Calculated properties

We ran a mean-field microkinetic model on RPBE//rev-vdW-DF2 (worse than guessing on published processes) on thermal ALD of Mo on Mo(110) from MoH2Cp2, then CH3CH2I, then H2 (doses: 10 Pa for 2 s then 100 Pa for 10 s then 100 Pa for 10 s, with 5 s purges) (remark: this model missed its lab check; the precursor already loosens a ligand as it lands; the model has no sink for the precursor's carbon, so any that stays limits growth; no growth of Mo, with solid C favoured; that may be false, as this functional puts deposition too far uphill) and found that its net Mo atom uptake per ALD cycle at 300 °C is 0.0059 atoms/nm² and its net Mo atom uptake per ALD cycle at 400 °C is 0.059 atoms/nm².
When thermal atomic layer deposition of MoSi2 from MoO2Br2 followed by SiH3N(CH3)2 on the Mo/Si-terminated (110) surface of tetragonal MoSi2 (doses: 10 Pa for 2 s then 100 Pa for 10 s, with 5 s purges) is calculated with a mean-field microkinetic model on rev-vdW-DF2 (worse than guessing on published processes) (remark: this model missed its lab check; some by-products' volatility is assumed; no growth of MoSi2, with solid SiO2 favoured; that may be false, as this functional puts deposition too far uphill), the net Mo atom uptake per ALD cycle at 400 °C is 0.00 atoms/nm² and the net Si atom uptake per ALD cycle at 400 °C is 0.00 atoms/nm².